First-principles data

Q: What does MACE-MPA-0 (machine-learned potential) give for a neutral Li vacancy (V_Li) in elpasolite K2LiAlH6 (supercell size: 40 atoms, reference: pure elements)?
A: The formation energy is 1.25 eV.